{"formula": "monoclinic CdHg6SeTe2S4", "sg": "Cm, #8", "xc": "DFT (LDA)", "remark": "doubtful: it includes the strain energy of another functional's geometry", "enthalpy of mixing ΔH_mix from the Imm2 end members CdHg6SeTe6 and CdHg6SeS6 [meV per atom]": 13.22}